compound; space group; system; method; remark; result
WTi3O8; No. 10; -; r2SCAN; doubtful; density of states within about 0.4 eV of the Fermi level 0.388 states/eV per atom
W2Se3Te; No. 156; (0001) in-plane biaxial strain of +2%; HSE06@PBE; -; computed band gap 1.11 eV
ZrTiO4; Cmmm; +1.5% uniaxial strain along [010]; rigid-ion Morse (force field); -; volume 11.7 Å³ per atom
PtNi2CuAl2; P4mm; -; PET-OMat-S (machine-learned potential); -; bulk modulus 167 GPa